Computed values

Compound	Symmetry	Theory	ΔEf [eV per atom]
Na5Li6Bi4	P-43m	r2SCAN	-0.5